{"compound": "clean GaAs(110) surface", "system": "surface Ga atom (bonded to 3 As, and to Si of the adsorbate; 0.2 Å below the adsorbate-free surface's top heavy atom) beside the adsorbed product of the step Si2Cl6 → SiCl3* + SiCl3* (SiCl3 = trichlorosilyl), at a coverage of 0.74/nm²", "method": "PBEsol ΔSCF on r2SCAN+rVV10 geometries", "remark": "its lab check passed, but had no case like this; its calibration, in a metal, may not carry over; the product may have lower forms", "binding energy E_b of the gallium 2p3/2 level with respect to the vacuum level of the surface without adsorbates (calibrated to one measured line) [eV]": 1121.70}
{"compound": "clean β-Ga2O3(010) slab", "system": "surface Ga atom (bonded to 4 O; 0.7 Å below the adsorbate-free surface's top heavy atom) beside intact adsorbed MoF6, at a coverage of 0.73/nm²", "method": "HSE06 ΔSCF on r2SCAN+rVV10 geometries", "remark": "its lab check passed, but had no case like this; the surface is metastable, as it has a lower form; partly dissociated, with a bond stretched by over 18%; its calibration, in a metal, may not carry over; at best metastable, as a reacted form is lower; a bond of the surface opens", "binding energy E_b of the gallium 2p3/2 level with respect to the vacuum level of the surface without adsorbates (calibrated to one measured line) [eV]": 1123.72}